ordered InP0.2As0.8 (R3m, #160)
functional: r²SCAN
remark: doubtful: the gap is so narrow that the bands may be inverted
hole eff. mass (directional harmonic avg.): 0.049 m_e

SnPbS2 (R-3m, #166), (10-10) slab, 8.3 Å film
functional: HSE06@PBE
E_vac − E_VBM: 4.8 eV

ordered MoSe0.5Te1.5 (Pmn2_1, #31), freestanding sheet, 2 layers
functional: HSE06
remark: doubtful
E_vac − E_VBM: 4.9 eV

ordered LiZn0.5Cd0.5As (P-4m2, #115)
functional: PBE
average volume per atom: 19 Å3/atom